compound & symmetry & case & functional & work function [eV] \\
\hline
MgLaZnIn₂(100) surface & I4̄m2 & 6.7 Å thick layer & r2SCAN+rVV10 & 3.72 \\
CoNiGe₂(010) surface & Pmn2₁ & 15.9 Å thick layer & r2SCAN meta-GGA & 4.75 \\
MgLaIrGe₂(100) surface & I4̄m2 & 12.5 Å thick layer & optB86b-vdW & 3.79 \\
Hf6MoAl & I4/mmm & (100) surface, 11.3 Å film & r2SCAN meta-GGA & 4.09 \\